Computed values

When Sc2GaAlN4 in P3m1, no. 156 is calculated with optB88-vdW, the hole effective mass (harmonic mean over directions) is 3.614 m_e.